First-principles data

Task: estimate the r²SCAN result for La5Ga2 (Ibam).
Answer: volume 30 Å³ per atom

Q: What does r²SCAN give for Bi4Se4ICl3 (Pm)?
A: The volume is 32 Å³ per atom.

Q: What does BEEF-vdW give for half-Heusler TiRhSb?
A: The volume is 19 Å³ per atom.

Q: What does BLYP give for L21 Ni2CuSb?
A: The volume is 14 Å³ per atom.